DFT results

formula, space group, theory, result
SrZn₂Ga₂, "I4/mmm, tetragonal", r2SCAN, ⟨q_Bader⟩(Sr) 1.36 e; ⟨q_Bader⟩(Zn) -0.40 e; ⟨q_Bader⟩(Ga) -0.28 e
Sr2RhIr, Amm2, r2SCAN, mean Bader atomic volume of strontium 21.5 Å3; mean Bader atomic volume of rhodium 32.2 Å3; mean Bader atomic volume of iridium 35.7 Å3